First-principles data

- bare Si(100), with buckled dimers (p(2×2)), one impact of a neutral 50 eV Xe atom, incident along the normal, aimed at a point 0.1 Å from the highest Si atom, on a line that passes 0.10 Å from Si at the top and 1.82 Å from Si 1.4 Å below the top, slab at 0 K, depths below the host's highest atom, negative above it: r²SCAN molecular dynamics (remark: one trajectory, not a mean) distance from the projectile to its nearest atom (at 42.3 fs) 2.12 Å, distance from the projectile to its nearest atom (at 54 fs) 2.73 Å, distance from the projectile to its nearest atom (at 111.3 fs) 2.22 Å, distance from the projectile to its nearest atom (at 228.4 fs) 2.83 Å, distance from the projectile to its nearest atom (at 354.4 fs) 2.62 Å, distance from the projectile to its nearest atom (at 522.4 fs) 2.89 Å
- clean TiN(100) surface, one impact of a neutral 25 eV Ar atom, incident along the normal, aimed at a point 0.1 Å from the highest Ti atom, on a line that passes 0.10 Å from Ti 0.2 Å below the top and 0.10 Å from N 2.2 Å below the top, slab at 0 K, depths below the host's highest atom, negative above it: r²SCAN molecular dynamics (remark: one trajectory, not a mean) distance from the projectile to its nearest atom (at 1.2 fs) 4.25 Å, distance from the projectile to its nearest atom (at 7.1 fs) 3.60 Å, distance from the projectile to its nearest atom (at 13 fs) 2.95 Å, distance from the projectile to its nearest atom (at 18.9 fs) 2.30 Å, distance from the projectile to its nearest atom (at 25.2 fs) 1.69 Å, distance from the projectile to its nearest atom (at 29.9 fs) 1.53 Å
- amorphous SiO$_2$ with surface densities of 2.1 OSi(CH3)3 per nm² and 2.1 OH per nm², one impact of a neutral 50 eV Ar atom, incident along the normal, on a line that passes 1.65 Å from H 1.5 Å above the top and 0.92 Å from O 1.2 Å below the top, slab at 0 K, depths below the host's highest atom, negative above it: r²SCAN molecular dynamics (remark: one trajectory, not a mean; a learned potential made the glass) distance from the projectile to its nearest atom (at 0.8 fs) 3.00 Å, distance from the projectile to its nearest atom (at 5 fs) 2.49 Å, distance from the projectile to its nearest atom (at 9.2 fs) 2.07 Å, distance from the projectile to its nearest atom (at 13.4 fs) 1.82 Å, distance from the projectile to its nearest atom (at 17.6 fs) 1.85 Å, distance from the projectile to its nearest atom (at 21.9 fs) 2.14 Å